First-principles data

Within DD-RSH-CAM, an arsenic monovacancy in tetragonal BeCdSn2As4 (space group #82) is found to have a (1+/0) level relative to the valence band maximum of 0.07 eV, a (1+/0) level's depth below the conduction band minimum of 0.79 eV, a (0/1−) level relative to the valence band maximum of 0.35 eV and a (0/1−) level's depth below the conduction band minimum of 0.52 eV. Within HSE06, the complex formed by hafnium replacing aluminum and strontium replacing lanthanum in rhombohedral perovskite LaAlO3 is found to have a (2+/1+) level relative to the valence band maximum of 0.03 eV, a (2+/1+) level's depth below the conduction band minimum of 5.43 eV, a (1+/0) level relative to the valence band maximum of 0.10 eV and a (1+/0) level's depth below the conduction band minimum of 5.37 eV. Manganese replacing hafnium in α-NaFeO2-type SrHfN2 was studied in HSE06, where its (0/1−) level relative to the valence band maximum equals 0.72 eV and its (0/1−) level's depth below the conduction band minimum equals 0.47 eV. Within r2SCAN with HSE06 band edges, vanadium replacing yttrium in tetragonal YBi(PO4)2 (space group #119) (remark: further charges may be stable) is found to have a (2+/1+) level relative to the valence band maximum of 0.15 eV, a (2+/1+) level's depth below the conduction band minimum of 6.09 eV, a (1+/0) level relative to the valence band maximum of 1.28 eV, a (1+/0) level's depth below the conduction band minimum of 4.96 eV, a (0/1−) level relative to the valence band maximum of 2.98 eV and a (0/1−) level's depth below the conduction band minimum of 3.26 eV.